Computed values

1. Mg2GaVP4 (I-4), under biaxial strain of +2% in the (100) plane, other dimensions fixed: HSE06 calculated smallest valence-to-conduction band gap at the same k-point 1.210 eV
2. TaVCrC (P-3m1), at 12 GPa: LDA relative change in volume ΔV/V_0 -4.211 %
3. ThCr2Si2-type BaPd2As2 (I4/mmm): GGA-PBE cell volume per atom 21.9 Å³ per atom
4. ScLuAl2Se6 (P21/c): HSE06 calculated bandgap 1.38 eV
5. PtIrNi2Si4 (Pm): MACE-MPA-0 (machine-learned potential) G_VRH 81.39 GPa, E_VRH 211.7 GPa
6. ordered Sc0.8In0.2N (I4/m), under biaxial strain of +2% in the (001) plane, other dimensions fixed: r²SCAN elastic strain energy 12.69 meV atom⁻¹, mean biaxial stress (tension positive) 8.649 GPa
7. chalcopyrite-type NaPN2, -1.6% (001) biaxial strain: PBE0@PBE calculated bandgap 6.83 eV
8. Cu6SnSi (Pmm2): AM05 enthalpy of formation -0.05 eV atom⁻¹
9. Ba2TiSnO6 (Fm-3m), P = 8 GPa: optB88-vdW calculated bandgap 2.81 eV
10. BaCaMg2Zn2 (Amm2), -1% (100) biaxial strain: GGA-PBE DOS within ~0.4 eV of E_F 0.647 states/eV per atom, mean biaxial stress (tension positive) -0.627 GPa
11. alpha-Ga2O3 (R-3c): r2SCAN+D3(BJ) calculated bandgap 3.41 eV [measured: band gap 5.1 eV (α, corundum)]
12. rock-salt NaF, uniaxial strain ε = -2% along [110]: GGA-PBE elastic strain energy 1.377 meV atom⁻¹, uniaxial stress (+ tensile, − compressive) -1.470 GPa
13. ordered WS0.5Se1.5 (P-3m1), P-3m1 ordering, 20% unlike pairs: PBE+D3(BJ) crystal density 9.191 g/cm3, mean distance to the closest neighbouring atom 2.493 Å, lattice parameter a 3.245 Å, length of lattice vector c 25.23 Å
14. Ga4TeSeS2, freestanding sheet: LDA calculated bandgap 1.46 eV
15. Sc2InN3 (C2/m): GGA-PBEsol E − E(Immm ordering) -3.370 meV atom⁻¹
16. LaScSi2O7 (C2), using the LuScSi2O7 cell parameters: HSE06 calculated smallest valence-to-conduction band gap at the same k-point 6.987 eV
17. B1 NaH, -1% (001) biaxial strain: PBE+D3(BJ) elastic strain energy 0.411 meV atom⁻¹, mean biaxial stress (tension positive) -0.655 GPa
18. NiAsO3 (R3c): SevenNet-l3i5 (machine-learned potential) (remark: not the ground state) G_VRH 41.23 GPa, E_VRH 113.7 GPa, second-order elastic constant C11 239.6 GPa, second-order elastic constant C12 132.8 GPa, second-order elastic constant C13 111.5 GPa, second-order elastic constant C33 220.1 GPa
19. NbW2MoSe8 (P3m1), -3.6% (0001) biaxial strain: PBE+D3(BJ) DOS within ~0.4 eV of E_F 0.265 states/eV per atom, elastic strain energy 38.60 meV atom⁻¹, mean biaxial stress (tension positive) -8.784 GPa
20. Sn2CGe (R3m), +0.75% (0001) biaxial strain: LDA cell volume per atom 21.5 Å³ per atom
21. Pb6SSe3Te2 (P3m1): MACE-MPA-0 (machine-learned potential) enthalpy of formation -0.51 eV atom⁻¹
22. GaB3SbAs3 (R3m): HSE06 (remark: doubtful: the step to a band edge, which was taken from another method's bands, may not hold here) calculated bandgap 0.41 eV
23. MgScS2I (I-4m2), under biaxial strain of +1.5% in the (001) plane, other dimensions fixed: GGA-PBEsol calculated smallest valence-to-conduction band gap at the same k-point 2.083 eV
24. TaRu (P4/mmm), initial space group Cmmm: rev-vdW-DF2 DOS within ~0.2 eV of E_F 0.987 states/eV per atom, average electron speed at the Fermi level 5.011 10⁵ m/s